Computed values

CH$_{4}$ adsorbed on an α-cristobalite SiO$_{2}$(101) slab carrying 4.9 Si-CH$_{3}$ per nm² (molecular adsorbate, areal density 0.61 nm⁻²) was studied in RPBE-D3//r²SCAN+rVV10 (remark: not checked against measurements), where its adsorption energy (negative if bound) equals -0.17 eV. Within HSE06-D3//r²SCAN+rVV10, B$_{2}$H$_{6}$/β-Si$_{3}$N$_{4}$(0001) with 6.0 OH and 6.0 NH per nm² (molecular adsorbate, areal density 0.67 nm⁻²) (remark: not checked against measurements; the surface is metastable, as it has a lower form) is found to have an adsorption energy (negative if bound) of -0.31 eV. adsorption system of CrO$_{2}$Cl$_{2}$ on hydroxylated Al$_{2}$O$_{3}$(0001) (α phase), 15.3 bridging OH nm^-2 (molecular adsorbate, areal density 0.73 nm⁻²) was studied in HSE06-D3//r²SCAN+rVV10 (remark: not checked against measurements; the gap nearly closes, so it's sensitive to the cell and method), where its adsorption energy (negative if bound) equals -0.57 eV. Al(EtCp)Cl2 adsorbed on Al/Ir-terminated IrAl(110) was studied in RPBE//rev-vdW-DF2 (remark: the same calculation in rev-vdW-DF2 missed its lab check), where its adsorption energy E$_{ads}$ (negative = bound) equals -1.12 eV and its formation energy (reference phases: Al(s), CH$_{4}$(g), HCl(g), H$_{2}$(g)) equals 4.79 eV. AlI3 adsorbed on Al/Ni-terminated NiAl(110) precovered with 12.8 Al per nm² (0.94 nm² cell) was studied in RPBE//rev-vdW-DF2 (remark: the same calculation in rev-vdW-DF2 missed its lab check on clean surfaces), where its adsorption energy E$_{ads}$ (negative = bound) equals -0.93 eV. Within RPBE//rev-vdW-DF2, SiI2 adsorbed on Co/Si-terminated CoSi2(110) (remark: the same calculation in rev-vdW-DF2 missed its lab check; an adsorbate has partly split) is found to have an adsorption energy E$_{ads}$ (negative = bound) of -1.67 eV and a reaction energy to form it from the gases HI, SiH$_{4}$ and H$_{2}$ of -1.70 eV. F adatom on H-terminated Si(100)-(2×1) (one H per dimer atom) (areal density of adsorbates: 0.85 nm⁻²) was studied in rev-vdW-DF2//r²SCAN+rVV10 (remark: not checked against measurements; a bond of the surface opens), where its adsorption energy (negative if bound) equals -3.86 eV and its E$_{ads}$ (vs. ½ F$_{2}$) equals -2.69 eV. Within HSE06-D3//r²SCAN+rVV10, atomic Cl adsorbed on AlN(0001), with three F for every four top Al atoms (coverage 1.00 per nm²) (remark: not checked against measurements; the slab has an unscreened polarization field; a bond of the surface opens) is found to have an adsorption energy (negative if bound) of -1.47 eV and an E$_{ads}$ (vs. ½ Cl$_{2}$) of -0.15 eV. clean InP(110) with adsorbed SiH$_{2}$Cl$_{2}$ (molecular adsorbate, areal density 0.68 nm⁻²) was studied in HSE06-D3//r²SCAN+rVV10 (remark: the same calculation in r2SCAN+rVV10 missed its lab check; at best metastable, as a reacted form is lower in r2SCAN+rVV10), where its adsorption energy (negative if bound) equals -0.97 eV. AlMe2Cl adsorbed on Ir(111), with a quarter layer of O in fcc hollows (2×2) (molecular adsorbate, areal density 0.98 nm⁻²) was studied in vdW-DF2 (remark: not checked against measurements; counts from the monomer, though the vapour can be largely dimers; at best metastable, as a reacted form is lower in r2SCAN+rVV10), where its adsorption energy (negative if bound) equals -1.52 eV. cyclo[CH$_{2}$CH$_{2}$CH$_{2}$CH$_{2}$CHCH]/Mo$_{3}$Si(110) adsorption system (Si-terminated surface) was studied in r²SCAN+rVV10//rev-vdW-DF2 (remark: the same calculation in rev-vdW-DF2 missed its lab check), where its adsorption energy E$_{ads}$ (negative = bound) equals -0.69 eV and its E$_{f}$ (vs. CH$_{4}$(g), H$_{2}$(g)) equals 5.23 eV. atomic Cl adsorbed on W(110), with half a layer of O in threefold hollows (2×1) (areal density of adsorbates: 0.88 nm⁻²) was studied in rev-vdW-DF2 (remark: not checked against measurements), where its adsorption energy (negative if bound) equals -3.81 eV and its E$_{ads}$ (vs. ½ Cl$_{2}$) equals -2.39 eV.